First-principles data

1. ThP₇ (P2₁2₁2₁): r2SCAN number of electrons in occupied 6d states per Th atom 2.6, normalized first moment of the occupied Th 6d projected density of states about E_F -4.37 eV, number of electrons in occupied 5f states per Th atom 0.6, normalized first moment of the occupied Th 5f projected density of states about E_F -2.50 eV, number of electrons in occupied 3p states per P atom 3.4, normalized first moment of the occupied P 3p projected density of states about E_F -4.74 eV